Calculated properties

HISS gives rhombohedral InGa3Al4N8 (R3m, rhombohedral) a calculated direct band gap of 3.392 eV. PBEsol gives triclinic In3GaS2Se4 (P1, triclinic) (remark: doubtful) a directional harmonic mean hole mass ⟨1/m_h*⟩⁻¹ of 1.145 m_e. MACE-MPA-0 (machine-learned potential) predicts that orthorhombic BaLa (Cmmm, orthorhombic) (remark: doubtful: it relaxed to a cell whose proportions differ from the given one's by over 8%; without LO-TO splitting) has a maximum zone-center phonon frequency (no LO-TO splitting) of 54 cm^-1. PBEsol predicts that orthorhombic ZrTiSi2O8 (C222, orthorhombic) has a lowest optical phonon frequency at Γ (imaginary shown as negative) of 119.7 cm^-1, a mean phonon thermal conductivity κ_ph at a temperature of 300 K of 6.908 W/m-K and an average κ_L at 300 K (isotopically pure) of 6.931 W/m-K. LDA gives A15 V3Ir (Pm-3n, cubic) a mean density of states in a window of roughly ±0.2 eV centred on E_F of 0.691 states/eV per atom. PBEsol predicts that trigonal Ti5MoAl2C4 (P-3m1, trigonal) has a mean density of states in a window of roughly ±0.4 eV centred on E_F of 0.346 states/eV per atom, a Voigt–Reuss–Hill shear modulus of 137.6 GPa, an E_VRH of 327.6 GPa, an elastic stiffness coefficient c11 of 376.3 GPa, an elastic stiffness coefficient c12 of 85.57 GPa and an elastic stiffness coefficient c13 of 88.68 GPa. r2SCAN gives trigonal GaAl2P2As (P3m1, trigonal) ([11-20] axis strained by +2%, remaining dimensions unchanged) a calculated energy gap of 1.7 eV. PBEsol gives tetragonal Sc3RhNi2 (P4/mmm, tetragonal) (remark: without LO-TO splitting) a maximum zone-center phonon frequency (no LO-TO splitting) of 288 cm^-1. SevenNet-l3i5 (machine-learned potential) gives orthorhombic La2Si (Cmcm, orthorhombic) (remark: doubtful: it relaxed to a cell whose proportions differ from the given one's by over 8%; without LO-TO splitting) a maximum zone-center phonon frequency (no LO-TO splitting) of 252 cm^-1. HSE06 gives cubic NiPt3 (Pm-3m, cubic) (using the TaPt3 cell parameters) (remark: doubtful; without LO-TO splitting) a maximum zone-center phonon frequency (no LO-TO splitting) of 164 cm^-1. PET-OMat-S (machine-learned potential) predicts that monoclinic Li2ZnSnSe2Te2 (C2, monoclinic) has a volume per atom of 28 Å³/atom. SevenNet-0 (machine-learned potential) gives tetragonal CaScPt2Zn (I-4m2, tetragonal) a Voigt–Reuss–Hill shear modulus of 16.92 GPa, an E_VRH of 47.74 GPa, an elastic stiffness coefficient c11 of 88.18 GPa, an elastic stiffness coefficient c12 of 79.14 GPa, an elastic stiffness coefficient c13 of 86.10 GPa and an elastic stiffness coefficient c33 of 168.8 GPa.